## Mg3Zn5O8 (magnesium zinc oxide) (No. 6), uniaxially strained by +2% along [001], zero transverse strain
DFT-PBEsol results
harmonic average of the effective mass of holes over crystal directions: 0.774 m0
strain-induced change in total energy: 2.529 meV/atom
longitudinal stress in uniaxial tension (+) or compression (−): 3.706 GPa

## KBiHf2O6 (Pmm2)
DFT-PBE results
remark: doubtful
harmonic average of the effective mass of holes over crystal directions: 1.732 m0

## ZrTiN2O (No. 9), (001) biaxial strain, ε = -2%
DFT (LDA) results
harmonic average of the effective mass of holes over crystal directions: 1.620 m0

## Cu2InGaO4 (copper indium gallium oxide) (No. 10), -3% [100] uniaxial strain
DFT-r2SCAN results
remark: doubtful
harmonic average of the effective mass of holes over crystal directions: 1.086 m0

## Na2TaNbO6 (sodium tantalum niobium oxide) (No. 148)
mBJ results
remark: doubtful
harmonic average of the effective mass of holes over crystal directions: 7.090 m0

## SbAlO3 (No. 99)
rSCAN results
harmonic average of the effective mass of holes over crystal directions: 0.448 m0

## Hf3SiO8 (No. 10), under 3 GPa pressure
mBJ results
harmonic average of the effective mass of holes over crystal directions: 2.411 m0

## trizinc divanadate (No. 64), (100) biaxial strain, ε = +2.4%
DFT-PBE results
remark: doubtful
harmonic average of the effective mass of holes over crystal directions: 1.563 m0

## GeSiS4 (No. 82), (001) in-plane biaxial strain of +2%, no out-of-plane cell relaxation
DFT-PBEsol results
harmonic average of the effective mass of holes over crystal directions: 1.191 m0
strain-induced change in total energy: 2.102 meV/atom
mean biaxial stress (tension positive): 0.823 GPa

## BiAl3O6 (bismuth aluminum oxide) (No. 146)
revPBE results
harmonic average of the effective mass of holes over crystal directions: 1.685 m0

## AuSbS2 (C2/c), on the lattice of AgSbS2
DFT-PBE results
harmonic average of the effective mass of holes over crystal directions: 0.418 m0

## WMo3Se6Te2 (No. 156), +2% [1-100] uniaxial strain
rev-vdW-DF2 results
harmonic average of the effective mass of holes over crystal directions: 1.125 m0
strain-induced change in total energy: 3.921 meV/atom
longitudinal stress in uniaxial tension (+) or compression (−): 2.945 GPa